Computed values

rubidium cadmium bismuth bromide (RbCdBiBr₆) (space group P312) by WC (remark: doubtful: it relaxed to a cell whose proportions differ from the given one's by over 8%) => calculated Eg (direct) 3.246 eV
Hf₂S₃Te (space group C2/m) by r²SCAN+D3(BJ) => minimum first-shell coordination distance d_min of Hf 2.518 Å, longest Hf–X distance (X = first-shell neighbor) 2.551 Å